Calculated properties

* monoclinic Nd2ZnPtO6 in P21/c: HSE06 (remark: without spin-orbit coupling) electron complexity factor (HSE06) 2, HSE06 electron effective mass along the lightest direction 1.05 m0, HSE06 electron effective mass along the heaviest direction 1.59 m0, smallest HSE06 direct gap between the first and second conduction bands near the band edge 0.00 eV, assured electron complexity factor (HSE06) 2, assured m*_DOS,e (HSE06) 1.95 m0